hydroxylated α-cristobalite SiO2(101) (single silanols, 4.9 OH/nm²), band of the symmetric Hf-O stretch of O bonded to C and Hf (mixed with the O-C stretch of CH3 bonded to O; one mode per cell) at the reacting site before the step O-Hf(OMe)3* + H2O → O-Hf(OH)(OMe)2* + MeOH (earlier: Hf(OMe)4 monomer binds at O-H and loses OMe as MeOH), computational cell 1.6 nm² in area / r2SCAN+rVV10 (remark: such values missed their lab check in r2SCAN+rVV10; less sure, as it couples to atoms that were held) / ω_harm: 504 cm^-1 / harmonic wavenumber ν̃ of the deuterated analogue (D instead of H): 479 cm^-1